According to HSE06 on r2SCAN+rVV10 geometries, monoclinic P21/c ZrO$_2$ (in-plane lattice fixed to the polar phase's (101) plane at +1% biaxial strain, most stable orientation of this phase) (remark: not checked against measurements) has a theoretical electronic band gap of 5.5 eV.
At the LAK on r2SCAN geometries level, an O atom (of a hydroxyl; neighbours Zn at 1.93 Å (which has 4 O), In at 2.25 Å (5 O), In at 2.33 Å (4 O); H at 0.973 Å; 0.97 Å from the defect) at interstitial H (charge -1; as a hydroxyl; nearest metals Zn at 2.4 Å, Ga at 2.6 Å, In at 2.6 Å, In at 2.9 Å and Zn at 3.2 Å) in amorphous-phase InGaZnO$_4$ (remark: such values missed their lab check; a learned potential made the glass; it may ionize in a larger cell; metals trap two of the electrons, and in HSE06 such forms are almost never as stable as charge +1; includes a lasting rearrangement of the glass) shows a ¹⁷O quadrupolar coupling constant C_Q of -6.22 MHz and an electric-field-gradient (EFG) asymmetry η of 0.48.